Computed values

alpha-Al2O3, Rh at an interstitial site, net spin moment: 1 μB for charge 0, 0 μB for charge -1 by r2SCAN meta-GGA → total mass-weighted distortion ΔQ (0/-1) 8.87 amu^½ Å, ΔR_max between charge states 0 and -1 0.71 Å
quartz (SiO2) (P3221), S incorporated on the O sublattice, net spin moment: 1 μB for charge +1, 0 μB for charge 0 by r2SCAN meta-GGA → total mass-weighted distortion ΔQ (+1/0) 1.74 amu^½ Å, ΔR_max between charge states +1 and 0 0.11 Å
baddeleyite-type HfO2, Ir at an interstitial site, net spin moment: 1 μB for charge +4, 0 μB for charge +3 by r2SCAN meta-GGA (remark: an unsure charge correction) → total mass-weighted distortion ΔQ (+4/+3) 1.78 amu^½ Å, ΔR_max between charge states +4 and +3 0.07 Å
4H-SiC (P63mc), Si vacancy paired with P incorporated on the C sublattice, at the h site of Si and the k site of C, spin moment 1 μB in charge state 0 and 0 μB in charge state -1 by r2SCAN meta-GGA (remark: the same atoms are lower as another defect; the spin is unsure; it has rearranged away from the named sites) → total mass-weighted distortion ΔQ (0/-1) 6.81 amu^½ Å, ΔR_max between charge states 0 and -1 0.99 Å
Si, substitutional Zn paired with substitutional C, net spin moment: 1 μB for charge -1, 0 μB for charge -2 by DD-r2SCAN → total mass-weighted distortion ΔQ (-1/-2) 1.42 amu^½ Å, ΔR_max between charge states -1 and -2 0.09 Å
GaN, Ga on the N site, net magnetization 1 μB (q = +3), 2 μB (q = +2), metastable geometry for q = +2 by r2SCAN meta-GGA (remark: one charge is never the lowest (negative U)) → total mass-weighted distortion ΔQ (+3/+2) 10.97 amu^½ Å, ΔR_max between charge states +3 and +2 1.21 Å
InGaZnO4 (P2/m), O vacancy paired with Sn incorporated on the Ga sublattice, cation-ordered structure, O site coordinated by 2 Ga + 2 Zn (mean distance 1.99 Å), total magnetic moment 1 μB for q = +2 and 0 μB for q = +1 by r2SCAN meta-GGA (remark: one charge is never the lowest (negative U); the pair isn't bound at some charges) → total mass-weighted distortion ΔQ (+2/+1) 3.68 amu^½ Å, ΔR_max between charge states +2 and +1 0.21 Å
Ge, H at an interstitial site paired with substitutional Sn, net magnetization 0 μB (q = +1), 1 μB (q = 0), metastable geometry for q = +1 by DD-r2SCAN (remark: one charge is never the lowest (negative U); the pair isn't bound at some charges; one charge would lose its carrier to a band) → total mass-weighted distortion ΔQ (+1/0) 1.55 amu^½ Å, ΔR_max between charge states +1 and 0 0.09 Å